Computed values

- LuMo6S8 (space group R-3), +1.2% biaxial strain in the (0001) plane: PET-OMat-S (machine-learned potential) energy relative to the unstrained structure 2.052 meV per atom, average in-plane stress (σxx + σyy)/2 (tensile > 0) 1.537 GPa
- LaNi2Zn (space group #194), biaxial ε∥ = -1.2%, (0001) plane: MACE-MPA-0 (machine-learned potential) energy relative to the unstrained structure 2.386 meV per atom, average in-plane stress (σxx + σyy)/2 (tensile > 0) -1.961 GPa
- ordered Cd0.5Zn0.5Se0.5Te0.5 (space group #6), biaxial ε∥ = -1%, (001) plane: Stillinger-Weber (force field) energy relative to the unstrained structure 1.743 meV per atom, average in-plane stress (σxx + σyy)/2 (tensile > 0) -1.010 GPa
- ScIn2AlO6 (space group #146), under biaxial strain of +2.4% in the (0001) plane, other dimensions fixed: PBEsol energy relative to the unstrained structure 18.02 meV per atom, average in-plane stress (σxx + σyy)/2 (tensile > 0) 10.39 GPa
- B5AlN6 (space group R3), +2% uniaxial strain along [0001], other dimensions held: PBE energy relative to the unstrained structure 5.449 meV per atom, uniaxial normal stress (compression negative) 12.95 GPa
- HfTi3Si8 (space group C222), -2.4% biaxial strain in the (001) plane: PET-MAD-S 1.6 (machine-learned potential) energy relative to the unstrained structure 21.41 meV per atom, average in-plane stress (σxx + σyy)/2 (tensile > 0) -10.51 GPa
- ScInGa2O6 (space group #146), biaxial ε∥ = +1.5%, (0001) plane: SevenNet-0+D3(BJ) (machine-learned potential) energy relative to the unstrained structure 5.155 meV per atom, average in-plane stress (σxx + σyy)/2 (tensile > 0) 4.931 GPa
- ordered LiIn0.75Ga0.25Se2 (space group #160), biaxial ε∥ = -0.5%, (0001) plane: PBE energy relative to the unstrained structure 0.381 meV per atom, average in-plane stress (σxx + σyy)/2 (tensile > 0) -0.383 GPa